{"compound": "Cs4Co2Se3SF2", "space_group": "Cm", "method": "PET-OMat-S (machine-learned potential)", "cell volume per atom [A^3/atom]": 24.6}
{"compound": "MgPd2Cu", "space_group": "I4/mmm", "system": "Pt substituting for Pd (site 1 of 2), 1 in 16", "method": "r2SCAN+SOC", "remark": "doubtful: it includes the strain energy of another functional's geometry", "energy of substitution [eV]": -0.15}